{"compound": "β-Si3N4", "space_group": "P63/m", "system": "Si on N's site next to Ti on Si's site, in its lowest form at each charge", "method": "HSE06", "remark": "the spin is unsure; the supercell may bias an open shell's anisotropy; its two charges lie on unlike sites or axes; not checked against measurements", "Fermi level above EV at which the stable charge state changes between +2 and +1, for a hydrostatic volume change of -1.5% [eV]": 2.166, "Fermi level above EV at which the stable charge state changes between +2 and +1, for a hydrostatic volume change of +1.5% [eV]": 1.452, "ε(+2/+1) − E_VBM at +2% biaxial (001) strain [eV]": 0.886, "Fermi level above EV at which the stable charge state changes between +2 and +1, for the lowest-energy defect orientation at -1% strain under uniaxial stress along [100] [eV]": 1.942, "Fermi level above EV at which the stable charge state changes between +2 and +1, for the lowest-energy defect orientation at +1% strain under uniaxial stress along [100] [eV]": 1.604}
{"compound": "amorphous InGaO_x (In/Ga = 1/5)", "system": "O atom (neighbours Ga at 1.88 Å (which has 5 O), Ga at 1.91 Å (4 O), Ga at 2.00 Å (4 O); 2.5 Å from the defect) at interstitial H (charge -1; as H on metal; nearest metals Ga at 1.6 Å, Ga at 2.3 Å, Ga at 2.4 Å, Ga at 2.8 Å and Ga at 3.0 Å)", "method": "HSE06 ΔSCF on r²SCAN geometries", "remark": "not checked against measurements; a learned potential made the glass; usually not the lowest form at this charge; without the cell's charged background, about 0.2 eV higher per unit of positive charge", "O 1s core-level binding energy shift relative to the O average in the defect-free film [eV]": -0.53}
{"compound": "Cl_Si substitution at the Σ11 (113)[11̄0] STGB in CaF2-type CoSi₂", "system": "1.07 solute atoms per nm²", "method": "PBEsol", "remark": "not checked against measurements", "most-stable-site segregation energy, bulk CoSi₂ same-site reference, negative when bound [eV]": -0.81}
{"compound": "fluorinated m-HfO₂(1̄11) with 18.3 F/nm²", "system": "reaction Hf(tfac)* + 3 F* → Hf vacancy + HfF3(tfac)(g) (tfac = trifluoroacetylacetonate) at a top Hf atom (originally bonded to 6 F; already out on the surface, 6.3 Å from its lattice site), in a rebuilt form of the surface, 1.31 nm² cell", "method": "HSE06-D3(BJ)//r²SCAN+rVV10", "remark": "not checked against measurements; the surface has many rebuilt forms, and lower ones may exist; the surface is metastable, as it has a lower form", "etch product desorption energy [eV]": 3.33}
{"compound": "ZrSi2", "space_group": "Cmcm", "system": "dissolved Sc, rich limits set by the pure elements or spontaneous vacancies, ignoring other compounds", "method": "RPBE on r²SCAN geometries", "remark": "the same calculation in r2SCAN missed its lab check", "equilibrium activation energy Q for diffusion via Zr vacancies in the Zr-rich limit, measured from its lowest-energy site [eV]": 7.93, "activation energy for Zr-vacancy-mediated diffusion at equilibrium under Si-rich conditions, referenced to the most stable site [eV]": 6.27}
{"compound": "amorphous indium gallium zinc oxide with an atomic ratio of In:Ga:Zn = 5:1:6", "system": "O atom (bonded to 2 In and 2 Zn; 3.06 Å from the defect) at interstitial H (charge -1; as a hydroxyl; nearest metals Zn at 2.3 Å, Zn at 2.6 Å, In at 2.7 Å, In at 2.9 Å and In at 2.9 Å)", "method": "HSE06 on r²SCAN geometries", "remark": "such values missed their lab check; a learned potential made the glass; it may ionize in a larger cell; metals trap two of the electrons, and in HSE06 such forms are almost never as stable as charge +1; includes a lasting rearrangement of the glass", "¹⁷O quadrupolar coupling constant C_Q [MHz]": 4.54}
{"compound": "reaction Hf(NH3)CpCl2* → HfCpCl2* + NH3* on Hf/N-terminated HfN(100)", "method": "rev-vdW-DF2", "Hf-N bond length in the transition state (breaking bond) [angstrom]": 2.52, "imaginary frequency of the transition state (magnitude, rigid slab) [cm^-1]": 41, "transition-state net Bader charge of the adsorbate [e]": -0.49, "ZPE(TS) − ZPE(reactant state) [eV]": -0.03}
{"compound": "Ge–Si bond cleavage in GeH₂F-SiH₃ (a cluster model of SiGe) by HF₂⁻ in aqueous solution", "system": "3 further explicit waters, etchant at 1 mol/L, associative path", "method": "ωB97M-V/SMD//B3LYP-D4", "remark": "this method missed its lab check; no saddle was found, so a constrained structure stands in for it", "Gibbs energy of activation for TS1 measured from the separated reactants (Ge-F formation and H transfer, 25 °C) [kJ/mol]": 30.5, "free energy of the second transition state (Ge–Si bond breaking) relative to the isolated reactants at 25 °C [kJ/mol]": 150.2}
{"compound": "aqueous oxidation of the Si-Si bond of Si(OH)3-SiH2CH3 (a cluster model of carbon-doped silicon) by peracetic acid", "system": "3 further explicit waters, etchant at 1 mol/L, multistep oxidation", "method": "r²SCAN-D4/SMD//B3LYP-D4", "remark": "this method missed its lab check; in ωB97M-V/SMD it lies below a neighboring minimum, so is no barrier from that side", "relative free energy of the second transition structure (H transfer) at 25 °C, with the sum of the isolated reactants set to zero [kJ/mol]": 41.6}
{"compound": "cubic Al₈SbAs₇", "space_group": "F4̄3m, no. 216", "system": "iodine atom occupying an arsenic lattice site (IAs), an ordered alloy, on the 4b site with 4 Al neighbours at a mean 2.48 Å", "method": "HSE06", "d_min(I–Al), q = +2 [angstrom]": 2.85, "I dopant offset from the lattice site at q = +2 [angstrom]": 0.02, "d_min(I–Al), q = +1 [angstrom]": 2.88, "I dopant offset from the lattice site at q = +1 [angstrom]": 0.01, "d_min(I–Al), q = 0 [angstrom]": 2.80, "I dopant offset from the lattice site at q = 0 [angstrom]": 0.01}
{"compound": "(La, Al) co-substituted perovskite BaTiO₃ (6 La on Ba sites and 6 Al on Ti sites per 8 formula units)", "system": "one quasi-random cell, stress-free, space group Ama2", "method": "DD-PBE0 on r²SCAN+rVV10 geometries", "remark": "not checked against measurements", "calculated band gap [eV]": 4.41}
{"compound": "4H-carborundum", "system": "scandium-carbon pair (Sc_Si–Cᵢ), on the quasi-cubic site of Si, net spin 0 μB at charge +1 and 1 μB at charge 0", "method": "DD-r²SCAN", "offset ΔQ of the potential energy curve minima for charge states +1 and 0 [amu^½ Å]": 1.84, "max. atomic displacement, +1/0 [angstrom]": 0.22}
{"compound": "gaseous TaO2H", "system": "name: hydridodioxotantalum", "method": "G0W0@ωB97X-D3(BJ)//ωB97X-D3(BJ)", "remark": "not checked against measurements", "binding energy of occupied level 7, counted from the highest, with levels of like energy grouped [eV]": 13.3, "binding energy of occupied level 8, counted from the highest, with levels of like energy grouped [eV]": 27.3}
{"compound": "α-cristobalite SiO₂(101) slab bearing 4.9 single silanols (≡Si-OH) per square nanometer of surface", "system": "band of the Si-O stretch of OH bonded to Si (mixed with the motion of the slab's own bonds; bend of OH bonded to Si; the higher in wavenumber of 2 such; 2 modes per cell) at the reacting site after the step O-HfBr3* + H2O → O-HfBr2(OH)* + HBr (earlier: HfBr4 binds at O-H and loses Br as HBr), 1.6 nm² cell", "method": "PBEsol", "remark": "the product may have lower forms", "average interatomic distance in the bonds that stretch [angstrom]": 1.641}
{"compound": "the gas-phase abstraction B(CH3)3 + CF3 → B(CH2)(CH3)2 + CHF3", "method": "ωB97X-D3(BJ)", "molar reaction entropy ΔrS at T = 298 K and p = 1 bar [J/(mol K)]": 3.0, "change in zero-point energy on reaction [kJ/mol]": 2.5}
{"compound": "(1̄11) surface of monoclinic HfO₂, hydroxylated with 2.3 terminal and 2.3 bridging OH per nm²", "system": "reaction O-AlEt2* + H2O → O-AlEt(OH)* + C2H6 (co-reactant's ligand exchange; following O-H* + AlEt3 → O-AlEt2* + C2H6; the grafted Al is bonded to one O and one OH of the surface), 1.31 nm² cell", "method": "r²SCAN+rVV10", "zero-point correction to the barrier height measured from the adsorbed reactants [eV]": -0.09, "zero-point correction to ETS − E(separated reactants) [eV]": 0.02, "ZPE correction to the pre-reaction adsorption energy [eV]": 0.11, "zero-point vibrational energy (ZPVE) correction to the energy of reaction, from separated reactants to separated products [eV]": 0.10}
{"compound": "TaF₅/Al-terminated Al₃Ta(110) with an I precoverage of 2.9 nm⁻²", "system": "1.4 nm² cell", "method": "optB88-vdW//rev-vdW-DF2", "remark": "the same calculation in rev-vdW-DF2 missed its lab check on clean surfaces; an adsorbed state may be short-lived", "adsorption energy E_ads (negative = bound) [eV]": -2.22, "change in adsorption energy relative to the clean surface (positive = weaker binding) [eV]": 0.12}
{"compound": "diamond-cubic germanium", "system": "arsenic-antimony pair (AsGe–SbGe), in its lowest form at each charge", "method": "HSE06", "remark": "the pair may not be bound", "algebraically smallest eigenvalue of Pij, the elastic dipole tensor, in the +2 charge state with EF at the valence-band edge (positive if the crystal expands) [eV]": 7.0, "middle of the three eigenvalues of the elastic dipole P, charge state q = +2, Fermi level pinned at the VBM, P > 0 for expansion [eV]": 7.3, "P1 in the +2 charge state for EF = Ev (elastic dipole principal values ordered P1 ≥ P2 ≥ P3, positive for dilatation of the crystal) [eV]": 7.3}
{"compound": "bare (110)-oriented W", "system": "band of the in-plane vibration of H bonded to three W (the lower in wavenumber of 2 such; 2 modes per cell) at the reacting site after the step H2 → H* + H* (H2 dissociates at a bond to H), 1.1 nm² cell", "method": "PBEsol", "remark": "not checked against measurements; the product may have lower forms", "absolute IR intensity A per cell (E-field perpendicular to the surface) [km/mol]": 0.0}
{"compound": "tetragonal (P42/nmc) HfO2 with C on 3.12% of the anion sites and compensating vacancies on 3.12% of the O sites", "system": "stress-free, Hf32C2O60 cell", "method": "r²SCAN+rVV10", "remark": "this method missed its lab check; the tetragonal cell is distorted, and is tetragonal only on average", "relative energy (polar Pca2_1 phase = 0) [meV per formula unit]": -15.4}
{"compound": "wurtzite GaN", "space_group": "P63mc", "system": "Mn on Ga's site next to Si on Ga's site, charge 0, Cs symmetry, local vibrational mode: the 2nd highest of 8", "method": "r²SCAN", "remark": "may lie within the host's longitudinal optical band", "harmonic vibrational frequency [cm^-1]": 773, "wavenumber ν̃ in the harmonic approximation (Si-30 replacing Si-28 on the defect's Si site) [cm^-1]": 768, "harmonic vibrational frequency with one ¹⁴N atom 1.78 Å from the defect's Si replaced by ¹⁵N [cm^-1]": 771}
{"compound": "reaction AlH2(dmap)* → AlH(dmap)* + H* on Al-terminated Ni2Al3(10-11)", "system": "dmap: 1-dimethylamino-2-propoxide", "method": "harmonic transition-state theory on rev-vdW-DF2", "remark": "this method missed its lab check on barriers", "lg(k_fwd/s⁻¹) at 200 °C": 8.4, "lg(k_fwd/s⁻¹) at 300 °C": 9.3, "lg(k_fwd/s⁻¹) at 400 °C": 9.9, "base-10 logarithm of the per-site reverse rate constant in s⁻¹ at 300 °C and unit coverages": 9.2, "log₁₀ of the surface reaction probability per collision from the gas phase at 300 °C": 0.0}
{"compound": "α-Al2O3", "space_group": "R-3c", "system": "C on Al's site next to Ga on Al's site, charge +3, spin 1, about C1 symmetry, nucleus: Al with 6 O at 1.83 to 2.00 Å, 3.26 Å from the atom with the most spin", "method": "DD-PBE0 on HSE06 geometries", "atomic spin population (Voronoi partitioning) [electrons]": -0.010}
{"compound": "cubic molybdenum (Mo)", "space_group": "Im3̄m, no. 229", "system": "random substitution of molybdenum by indium, 3.0 per 100 lattice sites", "method": "PBEsol", "density of states at the Fermi level [states/(eV atom)]": 0.57}
{"compound": "reaction TiCl₄* → TiCl₃* + Cl* on Al-terminated Al₃Ti(110) precovered with 7.1 CH₃ per nm²", "system": "1.4 nm² cell", "method": "RPBE//rev-vdW-DF2", "remark": "the layer has a lower arrangement that the search missed; the surface itself rearranges; the layer rearranges into a higher form than its reference, and a lower one may exist; the search may have missed a lower arrangement of the layer; the layer is metastable; getting through the layer probably has a higher barrier; only an estimate, as no saddle converged; it binds differently on the clean surface", "ΔΔE_TS (covered − clean, each vs. gas phase) [eV]": 3.28}
{"compound": "a free-standing (100) film of 6 cation layers cut from β (C2/m) Ga2O3", "system": "indexed on a 12.2 × 3.0 × 5.8 Å cell, 2×1 cell, bare, doped with 1 Sn for Ga and 1 N for O per 35 Å² cell, dopants in the middle layers", "method": "r²SCAN on r²SCAN+rVV10 geometries", "remark": "not checked against measurements", "solution energy (taking up rutile SnO2 and NH3 and giving off β-Ga2O3 and H2O) [eV per Sn]": 1.901, "magnitude of the dopant-induced change in the vacuum potential step across the slab [eV]": 0.17}
{"compound": "the aqueous cleavage of the Si-N bond of Si(OSiH3)(NH2)2-NHSiH3 (a cluster model of silicon oxynitride) by H2F3⁻", "system": "3 further explicit waters, etchant at 1 mol/L, associative path", "method": "ωB97M-V/SMD//B3LYP-D4", "remark": "this method missed its lab check; probably overstates the barrier, as another protonated group would leave first; ωB97M-V's Si-N barriers are far below those from measured etch rates", "gas-phase electronic contribution to the activation free energy at 25 °C [kJ/mol]": 92.3, "continuum solvation contribution to ΔG‡ at 25 °C [kJ/mol]": -32.3, "ΔZPE‡ at 25 °C [kJ/mol]": -4.5, "finite-temperature enthalpy correction to the Gibbs free energy barrier (without ZPVE) at 25 °C [kJ/mol]": -2.2, "activation entropy term −TΔS‡ at 25 °C [kJ/mol]": 4.2}
{"compound": "H interstitial near the Al₂O₃/In₀.₅Ga₀.₅As(110) interface", "system": "0.2 Å into the amorphous Al2O3 from interface 2, the lower (110) face of In0.5Ga0.5As against Al2O3, bonded to 1 As at charge +1, bonded to 1 Al + 1 Ga at charge -1", "method": "HSE06", "remark": "one site in one model; a metastable level; includes a wider rearrangement of the stack; the H stays a proton, with its electrons on the stack's own atoms; this method missed its lab check", "0/-1 CTL relative to the In₀.₅Ga₀.₅As VBM [eV]": 0.02, "EC − Et (0/-1, In₀.₅Ga₀.₅As) [eV]": 0.50, "trap energy ET − EV for the 0/-1 transition, with respect to the a-Al₂O₃ valence band [eV]": 3.30, "(0/-1) charge transition level below the CBM of amorphous Al₂O₃ [eV]": 2.13}
{"compound": "SiO2 on 4H-SiC(11-20)", "system": "C atom (bonded to 3 C at 1.56 to 1.57 Å; 0.5 Å from the defect's centre; 6.5 Å into the 4H-SiC from the interface) at a Si vacancy (charge +1; spin moment 1 μB; 6.8 Å into the 4H-SiC from the interface) in a stack", "method": "HSE06", "remark": "one small model of the interface; atoms move off their sites", "IAO atomic charge of carbon in the electronic ground state [e]": -0.04}
{"compound": "clean Si(001)-(2×1) capped with a single atomic layer of As", "system": "neutral Te atom on Si's site, 2.36 nm² cell", "method": "r²SCAN+rVV10", "remark": "this method missed its lab check", "energy of the atom in the second layer relative to the ninth layer [eV]": -0.88, "segregation energy from layer 9 to layer 3 (between dimer rows), negative if favorable [eV]": -0.09, "E(layer 4, under a dimer row) − E(layer 9) [eV]": 0.23, "segregation energy from the ninth to the sixth atomic layer, negative if favourable [eV]": -0.01}
{"compound": "wurtzite aluminium nitride", "system": "beryllium-hafnium pair (BeAl–HfAl), charge -1, spin 1/2, about C1 symmetry, nucleus: Hf with 5 N at 2.00 to 2.74 Å, part of the defect and with the most spin", "method": "PBEsol on HSE06 geometries", "atomic spin population (Voronoi partitioning) [electrons]": 0.317}
{"compound": "an O vacancy near the interface of HfO2/SiO2 on Si(001)", "system": "0.8 Å into the amorphous SiO2 from interface 3, the second interface of SiO2 with HfO2, at a site bonded to 2 Hf + 1 Si", "method": "HSE06", "remark": "one site in one model; this method missed its lab check", "isotropic 177Hf hyperfine parameter at the most spin-polarized atom in charge state +1 [MHz]": 323.2}